Simulation summary

Ga<sub>3</sub>In<sub>2</sub>N<sub>4</sub>Sb (space group R3m, #160) by GGA-PBEsol => density of states within about 0.2 eV of the Fermi level 0.101 states/eV per atom
Ag<sub>2</sub>Pt<sub>3</sub>Ba (space group P6/mmm, #191), at the lattice parameters of BaPt<sub>3</sub>Cu<sub>2</sub> by rSCAN => density of states within about 0.2 eV of the Fermi level 0.444 states/eV per atom
MnPtCu2 (space group I4/mmm) by GGA-PBEsol => density of states within about 0.2 eV of the Fermi level 0.414 states/eV per atom, mean Fermi velocity 5.837 10⁵ m/s, spin polarisation near the Fermi level -12.94 %, largest spin moment on one atom 3.650 μB
Hf4CuGeN2 (space group P-6m2) by OFR2 => density of states within about 0.2 eV of the Fermi level 0.340 states/eV per atom
ordered Y<sub>3</sub>Al<sub>0.5</sub>Ga<sub>0.5</sub>N (space group Fm-3m, #225), +4.5% [110]/[001] shear strain by DFT-LDA => density of states within about 0.2 eV of the Fermi level 0.359 states/eV per atom, energy relative to the unstrained cell 8.431 meV/atom, shear stress 2.970 GPa
SnSi<sub>2</sub> (space group Imma, #74), (001)-plane biaxial strain: -1.5% by r2SCAN meta-GGA => density of states within about 0.2 eV of the Fermi level 0.110 states/eV per atom, energy relative to the unstrained cell 4.350 meV/atom, mean in-plane stress, positive in tension -1.874 GPa
CrV<sub>5</sub> (space group P4/mmm, #123), at the lattice parameters of Ta<sub>5</sub>Cr by DFT-LDA (remark: doubtful) => density of states within about 0.2 eV of the Fermi level 1.915 states/eV per atom, spin polarisation near the Fermi level -21.29 %, largest spin moment on one atom 2.250 μB
AuBaSi<sub>3</sub> (space group I4mm, #107) by OFR2 => density of states within about 0.2 eV of the Fermi level 0.243 states/eV per atom